Simulation summary

CaO [Fm-3m], [110] tensile deformation with full transverse and shear relaxation | r2SCAN meta-GGA | length of the most stretched Ca–O bond at 0% tensile strain 2.396 angstrom | length of the most stretched Ca–O bond at 1% tensile strain 2.405 angstrom | length of the most stretched Ca–O bond at 2.5% tensile strain 2.420 angstrom | length of the most stretched Ca–O bond at 5% tensile strain 2.445 angstrom | length of the most stretched Ca–O bond at 7.5% tensile strain 2.473 angstrom | length of the most stretched Ca–O bond at 10% tensile strain 2.502 angstrom
the reaction CNH2* → CNH* + H* on Si-terminated Mo5Si3(110) | rev-vdW-DF2 (remark: not checked against measurements) | ΔEr (each adsorbed species calculated separately) 0.39 eV
Hf on Pt's site in free-standing monolayer 1T-PtSe2 | HSE06 hybrid DFT (remark: a hybrid suits the metal reservoir poorly; not checked against measurements) | formation energy when neutral (from hcp Hf and fcc Pt) -2.56 eV
clean W(110), O atom (bonded to 3 W of the surface) of the adsorbed product of the step OH* → O* + H* (earlier: OH is adsorbed alone), θ = 0.88 nm⁻² | RPBE ΔSCF on r²SCAN+rVV10 geometries (remark: its lab check passed, but had no case like this; the product may have lower forms) | BE(O 1s) relative to the Fermi edge with single-line experimental calibration 530.57 eV
Nb [Im-3m], Cl trapped at a vacancy, Cl neighboring 5 Nb, incl. vacancy formation, μ_Cl from HCl with H2 as product | r2SCAN meta-GGA (remark: not checked against measurements) | energy of solution ΔE_sol (ZPE not included) 1.88 eV | dissolution energy including zero-point vibrational energy 1.87 eV
OH-terminated α-cristobalite SiO2(101) bearing 4.9 single Si–OH groups per square nanometer, N atom (in C4H13N2OSi; bonded to 2 C and Si; one of 2 alike) of the adsorbed product of the step O-SiH(NMe2)2* + H2O2 → O-Si(NMe2)2(OH)* + H2O (earlier: SiH(NMe2)3 binds at O-H and loses NMe2 as HNMe2), θ = 0.61 nm⁻² | PBEsol ΔSCF on r²SCAN+rVV10 geometries (remark: its lab check passed, but had no case like this; the product may have lower forms) | N 1s binding energy (referenced to the vacuum level of the adsorbate-free surface, calibrated to one measured line) 404.42 eV
β-Si3N4 [P63/m], bismuth substituting for silicon, charge 0, spin 1/2, about Cs symmetry, nucleus: N with 2 Si at 1.70 Å and 1 Bi at 2.09 Å, 3.32 Å from the atom with the most spin | r²SCAN on HSE06 geometries (remark: this charge is never the stable one) | quadrupolar coupling constant CQ for nitrogen-14 -2.53 MHz | integrated spin magnetization in the atom's Voronoi volume 0.088 electrons
decomposition of adsorbed SiHI3 to adsorbed SiI3 and adsorbed H on silicon-terminated HfSi(210) (indexed with b < c < a) | optB88-vdW//rev-vdW-DF2 (remark: the same calculation in rev-vdW-DF2 missed its lab check; it probably has a faster way to split; only an estimate, as no saddle converged; further bonds break past the saddle) | Ea,app (from the gas-phase reactant) -1.57 eV
hexagonal La2O3 [P-3m1], Cr on La's site, net spin 4 μB at charge -1 and 5 μB at charge -2, in a metastable form at charge -1 | r2SCAN meta-GGA (remark: one charge is never the lowest (negative U); the spin is unsure; the host also self-traps holes; such values missed their lab check) | PL FWHM (0 K, hole capture, initial charge -2) 0.48 eV
Ta(CH3)3Cl2* → Ta(CH3)3Cl* + Cl* on Al-terminated Al3Ta(110) with 7.2 Cl nm⁻² preadsorbed, supercell area of 1.4 nm² | r²SCAN+rVV10//rev-vdW-DF2 (remark: the same calculation in rev-vdW-DF2 missed its lab check on clean surfaces' barriers; the layer has a lower arrangement that the search missed; the barrier may be far too high, as the path may not begin at the reactant's lowest pose; the surface itself rearranges; counts from the reactant's rearranged layer; may include a further rebuilding of the surface; only an estimate, as no saddle converged; it binds differently on the clean surface) | transition-state energy relative to that on the clean surface, both referenced to the gas phase 1.28 eV
In0.5Ga0.5As(110) (clean surface), surface Ga atom (bonded to 3 As, and to O of the adsorbate; 0.5 Å below the adsorbate-free surface's top heavy atom) beside intact adsorbed hexafluoroacetylacetone (enol), θ = 0.69 nm⁻² | r²SCAN ΔSCF on r²SCAN+rVV10 geometries (remark: its lab check passed, but had no case like this; the alloy is an ordered stand-in; its calibration, in a metal, may not carry over) | Ga 2p3/2 binding energy (referenced to the vacuum level of the adsorbate-free surface, calibrated to one measured line) 1121.58 eV
ZrF4 adsorbed on Al-terminated D023-ZrAl3(110) | r²SCAN+rVV10//rev-vdW-DF2 (remark: the same calculation in rev-vdW-DF2 missed its lab check on binding energies) | ΔG_ads (harmonic approximation, 200 °C, 10 Pa) -1.20 eV | ΔG_ads (harmonic approximation, 300 °C, 10 Pa) -0.93 eV | ΔG_ads (harmonic approximation, 400 °C, 10 Pa) -0.65 eV
F on N's site with added H near the interface of Si3N4 on the polar faces of GaN, interface 1 (Si3N4 on Ga-polar GaN(0001)), 1.2 Å into the GaN | r2SCAN meta-GGA (remark: one site in one model; shallow levels aren't counted; its depth differs with its charge) | preferred charge state in the p-type limit (Fermi level at the GaN VBM) 3 e | stable charge state at the CBM of GaN 1 e
solid Fe(C14H16) (C14H16 has SMILES CC(CCc1ccc[cH-]1)c1ccc[cH-]1), molecular crystal, space group P21/c, 4 formula units per primitive cell | r²SCAN-D4//rev-vdW-DF2 (remark: the same calculation in rev-vdW-DF2 missed its lab check on differences between like compounds) | sublimation energy at 0 K without ZPE 91.7 kJ mol⁻¹ | latent heat of sublimation at 298 K 85.9 kJ mol⁻¹ | D4 dispersion contribution to the static sublimation energy 57.9 kJ mol⁻¹
wurtzite GaN (0001) film sandwiched between short-circuited SrO-terminated SrNbO3(001) electrodes, 8 cation layers thick, cubic perovskite SrNbO3 strained to match the film, single domain with abrupt interfaces | RPBE on r²SCAN+rVV10 geometries (remark: the same calculation in r2SCAN+rVV10 missed its lab check; an electrode reconstructed; carriers spilled into the film in r2SCAN+rVV10, so barriers and fields reflect a pinned band edge, not the interface; includes any change in the interface's bonding) | electron barrier change ΔΦn upon polarization switching (away from the electrode minus toward it) 2.62 eV
splitting of surface-bound SiF2I2 into surface-bound SiFI2 and one fluorine adatom on the molybdenum/silicon-terminated (110) face of tetragonal MoSi2 | RPBE//rev-vdW-DF2 (remark: not checked against measurements) | ΔEr (each adsorbed species calculated separately) -0.38 eV